Simulation summary

compound; space group; case; functional; work function [eV]
Ta4ZnB(211) surface; P4/nbm; -; r2SCAN; 4.59
Zr5Tl2C3(01-12) surface; R-3m; -; r2SCAN; 3.58
inverse Heusler Fe2CoSi(210) surface; -; -; r2SCAN; 4.34
Ni8Ir2Ge(001) surface; C2/m; -; r2SCAN; 4.63
V6IrGa(210) surface; Pm-3; -; r2SCAN; 4.22
MgHf3N4(101) surface; C2/m; -; r2SCAN; 1.82
Zr3SnN2; P63/mmc; (10-10) surface; r2SCAN; 3.02
BaAs3(201) surface; C2/m; -; r2SCAN+rVV10; 3.92